First-principles data

Compound; Case; Method; Remark; Result
silicon (Si); Re_Si center, charge 0, spin 1/2, about D2d symmetry, nucleus: Re with 4 Si at 2.37 Å, part of the defect and with the most spin; DD-PBE0 on HSE06 geometries; "transition-metal guests' couplings missed their lab check; a mean over unlike nuclei or directions; the orbital term is left out, and may be large"; "isotropic ¹⁸⁷Re hyperfine coupling a -46.5 MHz; axial ¹⁸⁷Re hyperfine coupling b (A∥ = a + 2b) -49.2 MHz"
amorphous In-Ga-O with In:Ga = 2:1; "Ga atom (bonded to 5 O; 3.36 Å from the defect) at interstitial H (charge +1; as a hydroxyl; nearest metals In at 2.6 Å, In at 2.6 Å, In at 2.9 Å, In at 3.2 Å and Ga at 3.4 Å)"; DFT-r2SCAN; "not checked against measurements; a learned potential made the glass; without the cell's charged background, about 0.2 eV higher per unit of positive charge; with the core hole its sign may differ"; "initial-state Ga 1s binding-energy shift (relative to its element's mean in the defect-free film) -0.19 eV; initial-state Ga 1s binding-energy shift (relative to the same atom without the defect) 0.01 eV"
hydroxylated monoclinic HfO2(001), with 7.6 bridging OH per nm², after replacing 7.6 OH per nm² by Br; reaction OH(surface) + 1/2 Br2(g) → Br(surface) + 1/2 O2(g) + 1/2 H2(g), 1.05 nm² cell; r²SCAN+rVV10; not checked against measurements; mean reaction energy (from zero up to this coverage) 2.15 eV
gas-phase reaction TaCl3 → TaCl2 + Cl; -; a collision-limit estimate on r²SCAN-D4//PBE0-D3(BJ); "not checked against measurements; a ground state's spin is unsure"; "log10 of an upper bound on the high-pressure rate constant in s⁻¹ (200 °C) -35.3; log10 of an upper bound on the high-pressure rate constant in s⁻¹ (300 °C) -26.3; log10 of an upper bound on the high-pressure rate constant in s⁻¹ (400 °C) -19.9"